Simulation summary

bare W(110) versus amorphous SiO2 with 4.1 OH per nm², initial uptake of tetraisopropoxohafnium after the inhibitor acetylacetone (enol) (100 Pa; a full layer wherever it stays), precursor at 10 Pa by transition-state theory on optB88-vdW//r2SCAN+rVV10 (no better than guessing on published processes) (remark: r2SCAN+rVV10 missed its lab check on sticking probabilities; first steps on ideal surfaces, not a film's selectivity; one patch of a glass that a learned potential made; the slab has a lower form; this approach missed its lab check on selectivity; uptake on W(110) may be too high) -> decadic logarithm of the uptake rate ratio r(W(110))/r(SiO2) at 150 °C -23.6, decadic logarithm of the uptake rate ratio r(W(110))/r(SiO2) at 250 °C -21.1, decadic logarithm of the uptake rate ratio r(W(110))/r(SiO2) at 350 °C -19.3